First-principles data

A complex of interstitial F and a W atom occupying an In lattice site (F_i–W_In) in indium gallium zinc oxide in P2/m, monoclinic (Ga and Zn ordered in rows, charge +1, spin 1/2, on the In site with 6 O at a mean 2.19 Å, about Cs symmetry, nucleus: In with 6 O at 2.14 to 2.24 Å, 3.31 Å from the atom with the most spin, mean of 2 alike) was studied in PBEsol on HSE06 geometries (remark: sensitive to the k-mesh), where its C_Q(¹¹⁵In) equals 186 MHz and its local spin population from Voronoi analysis equals 0.034 electrons.
Al on In's site next to Ga on In's site in bixbyite In2O3 in Ia-3 (charge +1, spin 1/2, on the In site with 6 O at a mean 2.18 Å and the In site with 6 O at a mean 2.19 Å, about C1 symmetry, nucleus: In with 6 O at 2.12 to 2.35 Å, 2.35 Å from the atom with the most spin) was studied in r²SCAN on HSE06 geometries, where its C_Q(¹¹⁵In) equals 170 MHz and its local spin population from Voronoi analysis equals -0.004 electrons.